formula & symmetry & case & theory & remark & result \\
\hline
V_O defect in the interface region of a-ZrO2 on a-Al2O3 & - & depth 5.6 Å from interface 2 into amorphous ZrO2, site bonded to 3 Zr, EF at VBM(a-ZrO2), relative to gas-phase O2 molecules & r2SCAN & one site in one model; not checked against measurements & E_f (q = 0) 6.27 eV \\
metathesis reaction SiHCl3 + SiH2I2 → SiHCl2I + SiH2ClI in the gas phase & - & - & ωB97X-D3(BJ) & - & d(Si–I) of the new bond in the first product 2.40 Å; Mayer bond order of the new Si-I bond in the first product 1.21; q_Hirshfeld(Si) in product 1 0.30 e; distance between the newly bonded Si and Cl atoms in the second product 2.04 Å; Mayer bond order (MBO) of the newly formed Si–Cl bond in the second product 1.18; charge on the silicon centre in the second product by Hirshfeld partitioning 0.30 e \\
dicobalt hexacarbonyl tert-butylacetylene adsorbed on Si0.5Ge0.5(100)-(2×1), with one H on each dimer atom & - & coverage 0.41 per nm², intact & r2SCAN+rVV10 & not checked against measurements; one random arrangement of the alloy & adsorption energy (negative if bound) -0.62 eV \\
reduced-density amorphous InGaZnO4 (ρ = 5.24 g cm⁻³) & - & O atom (bonded to 3 In; 3.76 Å from the defect) at an O vacancy (charge +2; the missing O was bonded to 2 In and 1 Zn; nearest metals In at 2.0 Å, In at 2.1 Å, Zn at 2.3 Å, Ga at 3.1 Å and Zn at 3.2 Å) & r2SCAN & not checked against measurements; a learned potential made the glass; includes a lasting rearrangement of the glass; without the cell's charged background, about 0.2 eV higher per unit of positive charge; with the core hole its sign may differ & initial-state ΔBE(O 1s) vs. the O mean in the defect-free film -0.08 eV; defect-induced initial-state shift in the O 1s binding energy of the same atom 0.24 eV \\
gaseous 4-MeOC6H4NH2 & - & name: 4-methoxyaniline & r2SCAN-D4//ωB97X-D3(BJ) & - & adiabatic IP 6.79 eV \\
TiN & Fm-3m & randomly placed Al atoms on Ti sites, 2.9 per 100 lattice sites, or 6% of the Ti sites, atoms at rest, averaged over directions & LDA + Kubo-Greenwood on PBEsol geometries & not checked against measurements & ρ_res 13.1 μΩ-cm; ρ_res/c (c = defect concentration) 4.5 μΩ cm per % of sites \\
amorphous gallium-zinc oxide (2:1 Ga:Zn) & - & O atom (bonded to 2 Ga and 1 Zn; 2.89 Å from the defect) at interstitial H (charge -1; as H on metal; nearest metals Ga at 1.6 Å, Ga at 2.1 Å, Ga at 2.9 Å, Zn at 3.1 Å and Zn at 3.2 Å) & r2SCAN & such values missed their lab check; a learned potential made the glass; usually not the lowest form at this charge; includes a lasting rearrangement of the glass; the sign means little, as η is near 1 & NQCC C_Q for ¹⁷O -4.20 MHz; asymmetry parameter η of the electric field gradient tensor 0.96 \\
reaction Ru(cymene)(chd)* → Ru(cymene)* + chd* on Ru(0001) precovered with 5.0 H per nm² & - & 1.59 nm² cell, chd: 1,3-cyclohexadiene, cymene: p-cymene & harmonic transition-state theory on RPBE//rev-vdW-DF2 & the search may have missed a lower arrangement of the layer; the path may rise further; any barrier to entering the layer is left out; only an estimate, as no saddle converged; may be too fast, as any rise to the separated fragments isn't counted & log10 of the reactive sticking coefficient at 300 °C, neglecting site blocking by the layer -24.1 \\
shorted capacitor of monoclinic (P21/c) HfO2 (001) between Ti-ended TiN(111) electrodes & - & 8 cation planes thick, clamped to the polar phase's lattice, twofold axis a along the polar phase's long axis, rock-salt TiN strained to fit the film, abrupt single-domain model & RPBE on r2SCAN+rVV10 geometries & not checked against measurements & energy difference ΔE with respect to the equivalent polar-film capacitor -52 meV per formula unit; part of the energy relative to the polar capacitor that comes from the two interfaces and the field 0.24 J/m² \\
ordered Hf0.5Zr0.5O2 & Cmmm & Cr substituting for Hf (Cr_{Hf}) & HSE06 & this method missed its lab check & highest thermodynamically stable charge state 2 e; lowest value of q among the stable charge states -2 e \\
amorphous oxide with a metal composition of In:Ga:Zn = 4:1:1 & - & In atom (bonded to 5 O; 3.64 Å from the defect) at an O vacancy holding one H (charge -1; as H on metal; the missing O was bonded to 3 In and 1 Zn; nearest metals Zn at 1.6 Å, In at 2.1 Å, In at 2.2 Å, In at 3.6 Å and In at 3.7 Å) & r2SCAN & such values missed their lab check, which had only other elements; a learned potential made the glass; it may ionize in a larger cell; metals trap two of the electrons, and in HSE06 such forms are almost never as stable as charge +1; includes a lasting rearrangement of the glass; the sign means little, as η is near 1 & ¹¹⁵In nuclear quadrupole coupling constant (C_Q) 205 MHz; asymmetry parameter η of the electric field gradient tensor 1 \\
amorphous oxide with a metal composition of In:Ga:Zn = 1:3:6 & - & O atom (bonded to 1 Ga and 2 Zn; 3.20 Å from the defect) at interstitial H (charge -1; as H on metal; nearest metals Ga at 1.6 Å, Zn at 2.1 Å, In at 2.7 Å, Zn at 3.2 Å and Ga at 3.3 Å) & LAK on r2SCAN geometries & such values missed their lab check; a learned potential made the glass; usually not the lowest form at this charge; includes a lasting rearrangement of the glass & NQCC C_Q for ¹⁷O 4.31 MHz \\
carborundum & P63mc & 4H phase, stretched in the [10-10] direction, transverse and shear stresses relaxed & r2SCAN & - & volume change at 1% tensile strain 0.7 %; volume change at 2.5% tensile strain 1.9 %; volume change at 5% tensile strain 3.8 %; volume change at 7.5% tensile strain 5.8 %; volume change at 10% tensile strain 7.9 %; volume change at 12.5% tensile strain 10.1 % \\
adsorbed PtO2 on Pt(111) & - & - & RPBE//rev-vdW-DF2 & the same calculation in rev-vdW-DF2 missed its lab check on binding energies & Gibbs adsorption energy within the harmonic approximation at 200 °C and 10 Pa -0.44 eV; Gibbs adsorption energy within the harmonic approximation at 300 °C and 10 Pa -0.18 eV; Gibbs adsorption energy within the harmonic approximation at 400 °C and 10 Pa 0.09 eV \\
Mo(110) surface with a 1/2 ML (2×1) oxygen overlayer in threefold sites & - & F atom (bonded to 3 Mo of the surface) of the adsorbed product of the step WF6 → WF5* + F*, coverage 0.89 × 10¹⁴ cm⁻² & RPBE ΔSCF on r2SCAN+rVV10 geometries & not checked against measurements; the product may have lower forms & ΔBE(F 1s) vs. F bonded to W in WF6(g) (adsorbate-free surface work function Φ added) -3.91 eV \\
TiN(111) with a full O layer on the sites of the next N layer and one third of the O terminated by H, versus amorphous SiO2 (4.1 OH/nm²) & - & initial uptake of tricarbonyl(trimethylenemethane)ruthenium after the inhibitor acetic acid (100 Pa; a full layer wherever it stays), under 10 Pa of precursor & transition-state theory on rev-vdW-DF2//r2SCAN+rVV10 (no better than guessing on published processes) & this method missed its lab check on sticking probabilities; first steps on ideal surfaces, not a film's selectivity; one patch of a glass that a learned potential made; the limits are for a further step that takes 1 s or no time; the reference surface relaxed to a lower form; the slab has a lower form; this approach missed its lab check on selectivity; uptake on SiO2 may be too high; uptake on oxidised TiN is rough & lower limit of log10 of the uptake rate on oxidized TiN over that on SiO2 at 150 °C 4.3; upper bound of the log10 uptake-rate ratio of oxidised TiN to SiO2 at 150 °C 5.7 \\
initially bare Ni(110), after adsorbing 8.8 H per nm² & - & reaction 1/2 H2(g) → H(surface), 0.68 nm² cell & rev-vdW-DF2//r2SCAN+rVV10 & r2SCAN+rVV10 missed its lab check; its electronic state is in doubt & mean differential reaction energy over the range from zero to this coverage -0.42 eV; average ΔE of reaction over the coverage range from 5.9 per nm² to the present coverage -0.37 eV \\
isolated ZnO(10-10) slab of 6 cation planes built from the P6_3mc wurtzite phase & - & cell: 2×1, cell area: 34 Å², H2O uptake: 5 per face per cell & LDA on r2SCAN+rVV10 geometries & not checked against measurements; some molecules are loosely bound and turn easily; sensitive to the arrangement of H & magnitude of the vacuum-level offset between the two faces 0.01 eV \\
Si dangling bond (backed by two N and one O) with added H near the interface of Si4O5N2 on Si(001) & - & a-Si4O5N2 side of interface 1, d = 1.9 Å & HSE06 & one site in one model; a lower structure may be missing; not checked against measurements & binding energy (positive if bound) relative to interstitial H 4.3 Å into the amorphous Si4O5N2 (Fermi level at the VBM of Si) 1.31 eV; binding energy (positive if bound) relative to interstitial H 4.3 Å into the amorphous Si4O5N2 (Fermi level at mid-gap of Si) 2.44 eV; binding energy (positive if bound) relative to interstitial H 4.3 Å into the amorphous Si4O5N2 (Fermi level at the CBM of Si) 2.62 eV \\
Ni(001)/Pca2_1-Hf0.5Zr0.5O2(001)/Ni(001) junction in short circuit & - & 8 cation planes thick, ordered alloy, fcc Ni strained to fit the film, abrupt single-domain model, polarization counted from cubic fluorite, at the interface that the polarization points toward & r2SCAN+rVV10 & not checked against measurements & d_int (last cation plane of the film to first plane of the electrode) 2.28 Å; buckling of the first electrode layer 0.48 Å; Bader charge summed over the near half of the electrode, per interface area -1.23 e/nm²; mean magnetic moment in the electrode's first plane 0.63 μB; average net Bader charge of the outermost O in the film -1.26 e; maximum vertical offset Δz of the film's O from its outermost cations (positive toward the electrode) 0.57 Å \\
a shorted capacitor of wurtzite Al0.67Sc0.33N (0001) between Si-ended NiSi2(111) electrodes & - & 8 cation planes thick, ordered alloy with zigzag chains of the rarer cation, fluorite-type NiSi2 strained to fit the film, abrupt single-domain model, planes counted from the interface that the polarization points away from & r2SCAN+rVV10 & not checked against measurements & cation–anion polar displacement along the film normal in cation plane 1 0.48 Å; cation–anion polar displacement along the film normal in cation plane 2 0.52 Å; cation–anion polar displacement along the film normal in cation plane 3 0.51 Å; cation–anion polar displacement along the film normal in cation plane 4 0.51 Å; cation–anion polar displacement along the film normal in cation plane 5 0.51 Å; cation–anion polar displacement along the film normal in cation plane 6 0.50 Å \\
the gas-phase reaction TiBr2 → TiBr + Br & - & - & PBE0-D3(BJ) & - & ΔH_diss(298 K) of the bond 413.5 kJ mol⁻¹; ΔS of reaction at T = 298 K and p = 1 bar 118 J/(mol K) \\
aqueous conversion of [PbCl2(H2O)] (trigonal pyramidal, singlet) to [PbCl2(H2O)2] (seesaw, singlet) & - & balanced with H2O(l) & r2SCAN-D4/SMD//B3LYP-D4 with no outer waters & not checked against measurements & standard-state Gibbs free energy change (25 °C) 0.2 kJ mol⁻¹ \\
GaAs:Be (F-43m, [Be] = 1.4×10²¹ cm⁻³, 6.25% of the Ga sublattice) & - & non-SOC calculation, ordered array of neutral impurities, host at its undoped r2SCAN lattice constants & r2SCAN & the same calculation in HSE06 missed its lab check & calculated change in the gap between the host-like VBM and CBM on doping 0.077 eV \\
reactant complex (RC) for the ligand-exchange reaction Rh(CH2CHCH2)3 + AlCl3 → Rh(CH2CHCH2)2Cl + Al(CH2CHCH2)Cl2 in the gas phase & - & 2S+1 = 1 & r2SCAN-D4//ωB97X-D3(BJ) & not checked against measurements & relative enthalpy at 298 K (vs. separated reactants) -81.0 kJ mol⁻¹ \\
HCOOH-adsorbed hydroxylated bixbyite Y2O3 (111) surface, 3.1 bridging OH groups/nm² & - & non-dissociative adsorption, θ = 0.52 nm⁻² & r2SCAN+rVV10 & not checked against measurements; at best metastable, as a reacted form is lower in r2SCAN+rVV10 & adsorption energy (negative if bound) -1.54 eV \\
bare Cu(111) & - & reaction HfCp(NMe2)3 → Hf(C5H5)(NMe2)2* + NMe2* (HfCp(NMe2)3 = (cyclopentadienyl)tris(dimethylamido)hafnium) at a full inhibitor layer of 1-hexyne (bound by BuCCH → C6H9* + ½ H2; 6.1 per nm²), 1.48 nm² cell, gas at 10 Pa & transition-state theory on rev-vdW-DF2//r2SCAN+rVV10 & not checked against measurements; a surface atom is drawn up, over an unknown barrier; from a constrained structure, not a true saddle; its electronic state is in doubt; with estimated vibrations & log10 k_fwd (k_fwd in s⁻¹, adsorbed reactant) at 250 °C -30.2 \\
amorphous oxide with a metal composition of In:Ga:Zn = 2:2:1 & - & O atom (bonded to 1 In, 1 Ga and 2 Zn; 3.71 Å from the defect) at interstitial H (charge +1; as a hydroxyl; nearest metals Zn at 2.4 Å, Zn at 2.6 Å, In at 2.7 Å, In at 2.7 Å and In at 2.8 Å) & r2SCAN & not checked against measurements; a learned potential made the glass; without the cell's charged background, about 0.2 eV higher per unit of positive charge; with the core hole its sign may differ & initial-state ΔBE(O 1s) vs. the O mean in the defect-free film -0.04 eV; defect-induced initial-state shift in the O 1s binding energy of the same atom 0.07 eV \\
gaseous ZrCl4(py)⁺ & - & doublet, cation of: tetrachloro(pyridine)zirconium & ωB97X-D3(BJ) & - & largest Cl–Zr–N bond angle 145 ° \\
CH3O* on Si-terminated NbSi2(10-12) & - & - & rev-vdW-DF2 & - & Bader charge on the adsorbate (net) -0.79 e; work function change upon adsorption at one adsorbate per 1.53 nm² -0.45 eV; highest adsorbate normal-mode frequency (harmonic approximation) 3036 cm⁻¹ \\
the reaction MoO(NH)Cl4* + H* → MoO(NH)Cl3* + HCl* on Mo/N-terminated β-Mo2N(001) & - & - & optB88-vdW//rev-vdW-DF2 & this method puts whole depositions too far uphill & surface reaction energy ΔE, each adsorbate in its own cell -0.48 eV \\
surface reaction CH3CHCH2_ads → CH2CHCH2_ads + H_ads on single-crystal Rh(111) & - & - & harmonic transition-state theory on optB88-vdW//rev-vdW-DF2 & the same calculation in rev-vdW-DF2 missed its lab check on barriers & log10 kf(200 °C) in s⁻¹ 8.9; log10 kf(300 °C) in s⁻¹ 9.5; log10 kf(400 °C) in s⁻¹ 10.0; log10 of the reverse rate constant in s⁻¹ at 300 °C, per site at unit coverages 6.3; log10 of the reactive sticking coefficient at 300 °C 0.0 \\